compound	space group	case	theory	remark	smallest-magnitude principal value of the ⁴⁷Ti hyperfine tensor [MHz]	intermediate-magnitude principal value of the ⁴⁷Ti hyperfine tensor [MHz]	⁴⁷Ti hyperfine matrix eigenvalue with the largest absolute value [MHz]	core-polarization contribution to the ⁴⁷Ti isotropic hyperfine coupling [MHz]
tetragonal strontium titanium trioxide	I4/mcm, No. 140	point defect Mn_{Ti}, charge 0, spin 3/2, about C1 symmetry, nucleus: Ti with 6 O at 1.87 to 2.04 Å, 3.87 Å from the atom with the most spin, mean of 3 alike	HSE06	hardly checked against measurements for such a metal; some of the distortion may be the host's own; its structure isn't quite that of the measured centre	0.86	0.87	1.00	0.01